compound & symmetry & theory & calculated bandgap energy [eV] \\
\hline
rhombohedral WLaO$_{3}$ & R$\bar{3}$c, #167 & r²SCAN & 0.82 \\
trigonal Pb$_{2}$Nb$_{2}$C & P$\bar{3}$m1, #164 & r²SCAN & 0.00 \\
gamma-PdCl$_{2}$ & - & HSE & 2.09 \\
LaZnNTe & P63mc & r²SCAN & 2.49 \\
rhombohedral CrFeF$_{6}$ & R$\bar{3}$, #148 & r²SCAN & 1.56 \\
rhombohedral IrTlO$_{2}$ & R$\bar{3}$m, #166 & HSE06+D3 & 0.27 \\
rhombohedral HgPd$_{3}$Sr$_{2}$ & R$\bar{3}$m, #166 & r²SCAN & 0.00 \\
Li3(CO3)F & P63mc & r²SCAN & 5.21 \\
tetragonal BiMn$_{2}$Li$_{5}$P$_{2}$ & I4/mmm, #139 & r2SCAN+rVV10 & 0.00 \\
tetragonal BeBaF$_{4}$ & I4$_{1}$/a, #88 & DD-r2SCANH with spin-orbit coupling & 13.25 \\
cubic RbCs$_{2}$AsF$_{6}$ & Fm$\bar{3}$m, #225 & HSE & 5.74 \\
tetragonal OsGaSr$_{2}$O$_{6}$ & P4/mmm, #123 & HSE & 2.55 \\